Calculated properties

According to rev-vdW-DF2, In at one Ti site 2.2 Å deep in the TiN(100) slab has an In height above the topmost atoms of the clean surface of -2.12 Å, a Δr(In) relative to the lattice site of 0.08 Å, a d_min(In–N) of 2.17 Å, a d_min(In–Ti) of 2.94 Å, an In Bader charge of 1.53 e and a largest host-lattice atomic displacement u_max of 0.16 Å.